We ran r2SCAN on boron-vacancy-assisted migration of boron-site magnesium in zinc-blende boron nitride (No. 216) (q = -4) (remark: The guest and the vacancy have formal charges of one sign, so they may repel, and be kept together only by the definition) and found that its 3D migration barrier is 3.21 eV and its energy of the highest-lying transition state in which the impurity atom moves is 0.59 eV.
When InAlAs$_2$ (No. 160) is calculated with r²SCAN+rVV10, the volume per atom is 25.3 Å³/atom.
When CuGeSiP$_3$ (100) (No. 8) (SiP termination above CuP) is calculated with r2SCAN, the E$_{vac}$ − E$_F$ is 5.08 eV.
We ran r2SCAN on the (112) surface of SrAgAsO4 (Cmcm) (ending in O over O) and found that its isotropic surface stress f (tensile positive) is 1.2 N/m.
We ran r²SCAN+rVV10 on the (10-1) surface of Y6Bi5Se (C2/m) (ending in Y6Bi5Se over Y6Bi5Se) and found that its E$_{surf}$ is 0.66 J/m².
We ran HSE06 on a random mixed crystal of Cu$_{0.625}$Ag$_{0.375}$GaS$_2$ (No. 122) and found that its calculated bandgap energy is 2.08 eV.
We ran HSE06 on CoSb$_2$S$_2$O$_4$F$_{12}$ (010) (No. 2) (F termination above F and S, from the bulk band edges) and found that its CBM depth below vacuum is 4.49 eV.
When a random mixed crystal of Gd$_{0.875}$Sc$_{0.125}$AlO$_3$ (No. 62) is calculated with r2SCAN, the mean absolute spin magnetic moment within Gd atomic spheres is 6.86 μB.